{"formula": "PdSeO3", "case": "sheet, -1.5% biaxial strain in its plane", "xc": "GGA-PBEsol", "mean distance to the nearest neighbour [Å]": 1.788, "height between the outermost atoms [Å]": 4.019, "shortest distance from Pd to its first shell of neighbours [Å]": 2.005, "longest distance from Pd to its first shell of neighbours [Å]": 2.018}
{"formula": "rhombohedral Al1 Ga1 Sb2", "sg": "R3m", "case": "ε = -4.5% along [112̄0], all other strain components zero", "xc": "GGA-PBEsol", "mean distance to the nearest neighbour [Å]": 2.608, "shortest distance from Al to its first shell of neighbours [Å]": 2.612, "longest distance from Al to its first shell of neighbours [Å]": 2.647}
{"formula": "trigonal La1 Lu1 O3", "sg": "P3m1", "xc": "GGA-PBE", "remark": "doubtful", "mean distance to the nearest neighbour [Å]": 2.279, "mean distance from the Lu site to its 4 nearest neighbours [Å]": 2.186}
{"formula": "monoclinic H2 Li2 O1 Se1", "sg": "Pm", "case": "in the unit cell of Li₂H₂OS", "xc": "PBE+D3(BJ)", "mean distance to the nearest neighbour [Å]": 1.455, "mean distance from the Se site to its first shell of neighbours [Å]": 1.497}
{"formula": "cubic Ag3 Ta1", "sg": "Pm3̄m", "case": "ε = +3% along [111], all other strain components zero", "xc": "GGA-PBE", "mean distance to the nearest neighbour [Å]": 2.944, "shortest distance from Ag to its first shell of neighbours [Å]": 2.944, "longest distance from Ag to its first shell of neighbours [Å]": 3.003}
{"formula": "trigonal As5 In6 Sb1", "sg": "P3m1", "case": "ε = -3% along [0001], all other strain components zero", "xc": "r²SCAN", "mean distance to the nearest neighbour [Å]": 2.620, "shortest distance from As to its first shell of neighbours [Å]": 2.592, "longest distance from As to its first shell of neighbours [Å]": 2.646}
{"formula": "rhombohedral C1 Hf1 N4 W4", "sg": "R3m", "case": "in the unit cell of Ti₄HfCN₄", "xc": "GGA-PBEsol", "mean distance to the nearest neighbour [Å]": 2.123, "mean distance from the W site to its 6 nearest neighbours [Å]": 2.139}
{"formula": "Co3Pd", "sg": "C2/m", "case": "on the lattice of Co3Cu", "xc": "GGA-PBE", "mean distance to the nearest neighbour [Å]": 2.443, "mean distance from the Pd site to its 12 nearest neighbours [Å]": 2.531}